First-principles data

| compound | symmetry | system | functional | remark | result |
|---|---|---|---|---|---|
| BaTeS₃ | Pnma, No. 62 | (001) surface plane, 22.0 Å thick film | HSE06 | - | calculated band gap 2.8 eV |
| HfNi₂As₂ | P3̄m1, No. 164 | (112̄0) surface plane, 5.9 Å thick film | HISS | doubtful: it includes the strain energy of another functional's geometry | surface energy σ 1.4 J/m² |
| Y6SbP2Se3 | P-1 | Cl substituting for P, 1 in 6 | PBEsol | - | D(E) averaged from about 0.4 eV below to about 0.4 eV above EF 0.360 states/eV per atom |
| Tl₂HgBr₄ | C2/m, No. 12 | (001) surface plane, 22.2 Å thick film | HSE06 | - | average nearest-neighbor distance 2.861 angstrom; vertical distance between the film's topmost and bottommost nuclei 19.59 angstrom; shortest nearest-neighbor distance 2.486 angstrom |
| Ag₂HgGeTe₄ | I4̄, No. 82 | Pt incorporated on the Ag sublattice (site 1 of 2), 1 out of 8 | MS-B86bl | doubtful: it includes the strain energy of another functional's geometry | substitutional energy 0.4 eV |
| Ca₃PdIn₃Ge₂ | P6̄2m, No. 189 | - | PET-OMat-S (machine-learned potential) | - | B0 53 GPa |
| Ti₃Ir₂NiInAl₂ | Amm2, No. 38 | - | SevenNet-l3i5 (machine-learned potential) | without LO-TO splitting | highest optical phonon frequency at Γ 345 cm⁻¹ |
| CsNa2Bi | R-3m | neutral Na vacancy, 32-atom cell | PBEsol | doubtful: the moment doesn't fit the electron count, so bands are partly filled on this k-mesh | cell spin magnetic moment 0.559 μB; largest single-site spin moment (m_max) 0.104 μB |
| Ti4CuAl | P4/mmm | neutral Al-on-Cu antisite, 24-atom cell | PBEsol | - | D(E) averaged from about 0.4 eV below to about 0.4 eV above EF 0.997 states/eV per atom |
| A15 Mo₃Si | - | W incorporated on the Si sublattice, 1 out of 8 | rev-vdW-DF2 | doubtful: it includes the strain energy of another functional's geometry | substitutional energy 2.0 eV |
| ordered Mg₀.₃₇₅Zn₀.₆₂₅O | R3m, No. 160 | Sb incorporated on the Mg sublattice (site 3 of 3), 1 out of 9 | PET-OMat-S+D3(BJ) (machine-learned potential) | - | substitutional energy 5.2 eV |
| YNiSiN | P4/nmm, No. 129 | (100) surface plane, 3.6 Å thick film | PBEsol | - | WF 3.6 eV |
| ordered ReS₀.₅Te₁.₅ | P1̄, No. 2 | Se incorporated on the S sublattice, 1 out of 6 | TPSSh | - | calculated largest energy gap near the Fermi level 0.833 eV; calculated HOMO-LUMO energy gap ΔEHL 0.833 eV |
| In₂Ga₂P₃As | Fmm2, No. 42 | Sn incorporated on the Ga sublattice, 1 out of 8 | r²SCAN | doubtful | substitutional energy 1.6 eV |
| Mg₂LaPd | Cmcm, No. 63 | Cd incorporated on the Mg sublattice, 1 out of 12 | PET-OMAD-S (machine-learned potential) | - | substitutional energy -0.4 eV |
| ordered In₀.₆₂₅Al₀.₃₇₅As | Pm, No. 6 | neutral In vacancy (site 2 of 5), periodic cell with 32 atoms | r²SCAN+D3(BJ) | doubtful | cell spin magnetic moment 0.953 μB |